PBEsol ΔSCF on r²SCAN+rVV10 geometries run on hydroxylated (0001) slab of wurtzite ZnO (bridging OH: 5.6 nm⁻²), surface O atom (bonded to 3 Zn, and to In of the adsorbate; 0.1 Å below the adsorbate-free surface's top heavy atom) beside the adsorbed product of the step O-H* + InEt3 → O-InEt2* + C2H6, areal coverage of 0.92 per square nanometer (remark: its lab check passed, but had no case like this; the slab has an unscreened polarization field; the slab's own field lowers the top's lines by roughly 0.2 eV against the substrate's; the product may have lower forms) finished: binding energy Eb of the oxygen 1s level with respect to the vacuum level of the surface without adsorbates (calibrated to one measured line) = 532.66 eV, ΔBE(O 1s) vs. the substrate peak = -0.87 eV